First-principles data

Crystal  System  Theory  Remark  Initial-state part of the C 1s shift (relative to C bonded to 3 H and C in gaseous Si(OEt)4, after adding the adsorbate-free surface's work function) [eV]
clean NiAl(110) surface  C atom (bonded to 3 H and C; one of 4 alike) of intact adsorbed Si(OEt)4, at a coverage of 1.08/nm²  r2SCAN ΔSCF on r2SCAN+rVV10 geometries  not checked against measurements; partly dissociated, with a bond stretched by over 18%  1.23